{"compound": "Na2ThF6", "space_group": "P321, trigonal", "method": "DFT (r2SCAN)", "lattice constant a [Å]": 5.946, "lattice constant c [Å]": 3.838, "lab value": "a = 5.99, c = 3.84 Å (β2-Na2ThF6 type)"}
{"compound": "K4Ag2SbBi", "space_group": "Amm2, orthorhombic", "system": "neutral missing Ag atom, supercell size: 32 atoms, reference: pure elements", "method": "DFT (LDA)", "remark": "doubtful: it includes the strain energy of another functional's geometry", "formation energy [eV]": 0.8}
{"compound": "Y6ScGaN8", "space_group": "P2/m, monoclinic", "system": "neutral interstitial N, supercell size: 32 atoms, reference: pure elements", "method": "SevenNet-0 (machine-learned potential)", "formation energy [eV]": 1.5}
{"compound": "TiNbGe", "space_group": "P-62m, hexagonal", "method": "DFT (r2SCAN)", "volume [Å³ per atom]": 16}
{"compound": "Ca2Rh", "space_group": "Fm-3m, cubic", "system": "Pb dopant on a Rh site, substituted fraction x = 1/16", "method": "OFR2", "density of states within about 0.4 eV of the Fermi level [states/eV per atom]": 0.544}
{"compound": "(1 0 0)-oriented Cs2TiBr5I surface", "space_group": "I4mm, tetragonal", "system": "3.8 Å thick film", "method": "DFT (LDA)", "electron affinity [eV]": 4.8}
{"compound": "AgNb3O8", "space_group": "Cm, monoclinic", "system": "P dopant on an O site (site 7 of 8), substituted fraction x = 1/24", "method": "DFT-PBEsol", "mean distance from the doped site to its 3 nearest neighbours [Å]": 2.408, "change in volume per atom [%]": 1.099}
{"compound": "zirconium silicate (ZrSiO4)", "space_group": "I41/amd, tetragonal", "system": "Ag dopant on a Si site, substituted fraction x = 1/6", "method": "DFT-PBEsol", "substitution energy [eV]": 12.0}
{"compound": "Ca3AgAu2PSb2", "space_group": "Amm2", "method": "PET-OMat-S (machine-learned potential)", "formation energy [eV per atom]": -0.7}
{"compound": "MoMnAs", "system": "thin film exposing the (110) face, ≈8-Å-thick layer with the outermost Mn substituted by Cr, indices in the ordered crystal's lattice basis", "method": "DFT-PBEsol", "density of states within about 0.2 eV of the Fermi level [states/eV per atom]": 0.668, "spin polarisation near the Fermi level [%]": -3.69, "largest spin moment on one atom [μB]": 1.572}
{"compound": "(11-20)-oriented Ga4BP4Sb surface", "space_group": "R3m, rhombohedral", "system": "3.8 Å thick film", "method": "DFT (r2SCAN)", "electron affinity [eV]": 3.9}
{"compound": "RbGeVCl6", "space_group": "P312", "system": "(11-20) surface, 9.8 Å film", "method": "DFT (LDA)", "largest spin moment on one atom [μB]": 2.171}
{"compound": "TaNbVW", "space_group": "F-43m, cubic", "method": "hybrid DFT (HSE06)", "density of states within about 0.2 eV of the Fermi level [states/eV per atom]": 1.032, "mean Fermi velocity [10⁵ m/s]": 6.138}
{"compound": "cadmium stannate (Cd2SnO4)", "space_group": "C2/m, monoclinic", "system": "(0 1 0)-oriented surface, 8.2 Å thick film", "method": "DFT (LDA)", "surface energy [J/m²]": 1.4}
{"compound": "HfGe2BiO8", "system": "thin film exposing the (100) face, ~10 Å thick", "method": "mBEEF", "work function [eV]": 7.2}
{"compound": "CaRhSi", "space_group": "P4/nmm", "method": "DFT (LDA)", "remark": "doubtful: it includes the strain energy of another functional's geometry", "formation energy [eV per atom]": -0.9}